DFT results

Al$_3$Pt$_2$Ir$_4$Zr(100) surface in P4/mmm by r2SCAN → surface energy 2.40 J/m^2
Tl$_2$La$_5$(001) surface in I4/mmm by PBE → surface energy 0.55 J/m^2
LuZr2Te6 in P-31m, (0001) surface by PBE → surface energy 0.03 J/m^2
Pa$_2$Sb(001) surface in I4/mmm by r2SCAN → surface energy 0.70 J/m^2
Ni$_2$NaP$_2$(001) surface in I4/mmm, spin-paired calculation by PBE → surface energy 0.69 J/m^2
Re$_4$ZrY(10$\bar{1}$0) surface in P$\bar{3}$m1 by PBE → surface energy 2.32 J/m^2
scheelite-type lithium scandium tetrafluoride(103) surface by r2SCAN → surface energy 0.65 J/m^2
Bi$_2$Pt$_5$MgCs(001) surface in P4/mmm by r2SCAN+rVV10 → surface energy 0.34 J/m^2
PtBa(10$\bar{1}$0) surface in P6$_3$/mmc by r2SCAN → surface energy 0.60 J/m^2
TiAs in P63/mmc, (10-10) surface by r2SCAN → surface energy 1.16 J/m^2
LaRe3B2 in P6/mmm, (11-20) surface by PBE → surface energy 1.98 J/m^2
NbGeSb(001) surface in P4/nmm by r2SCAN → surface energy 0.94 J/m^2
Pd2BiTe in P-6m2, (10-11) surface by r2SCAN → surface energy 0.65 J/m^2
ZrOs in Pm-3m, (111) surface by PBE → surface energy 2.66 J/m^2
LaHTe(10$\bar{1}$0) surface in P6$_3$/mmc by r2SCAN+rVV10 → surface energy 0.74 J/m^2
AuAc$_2$Si(001) surface in Amm2 by r2SCAN → surface energy 0.60 J/m^2
Ba2Ru3ZnP4 in P4/nmm, (001) surface, another cut by r2SCAN+rVV10 → surface energy 1.22 J/m^2
BaRb$_2$Te$_2$(0001) surface in P$\bar{3}$m1 by r2SCAN+rVV10 → surface energy 0.17 J/m^2
PtBe in Pm-3m, (100) surface by PBE → surface energy 1.60 J/m^2
Ir$_3$Li(0001) surface in P$\bar{6}$m2 by PBE → surface energy 1.35 J/m^2
Ag$_2$Pt(01$\bar{1}$1) surface in P$\bar{3}$m1 by r2SCAN → surface energy 1.14 J/m^2
AuTmSi(0001) surface in P$\bar{6}$m2 by r2SCAN → surface energy 1.51 J/m^2
BiPdLa(001) surface in P4/nmm by r2SCAN+rVV10 → surface energy 0.60 J/m^2
V$_2$ThSi$_2$(101) surface in I4/mmm by r2SCAN → surface energy 2.12 J/m^2
AlLiGeO$_4$(001) surface in Imma, alternate slab termination by r2SCAN (remark: may be polar) → surface energy 2.23 J/m^2
BaIr3B2 in P6/mmm, (10-11) surface by PBE → surface energy 1.17 J/m^2
In$_2$BaSiTe$_6$(211) surface in I422 by r2SCAN+rVV10 → surface energy 0.35 J/m^2
Sn$_4$IrCs(001) surface in I4/mcm by PBE → surface energy 0.21 J/m^2
hafnium silicate(310) surface in I4$_1$/amd by r2SCAN+rVV10 → surface energy 1.62 J/m^2
boron nitride(110) surface in F$\bar{4}$3m by r2SCAN+rVV10 → surface energy 3.31 J/m^2
HfZr2 in Cm, (40-1) surface by r2SCAN → surface energy 2.08 J/m^2
PbCu$_2$YP$_2$(0001) surface in P$\bar{3}$m1 by r2SCAN → surface energy 0.37 J/m^2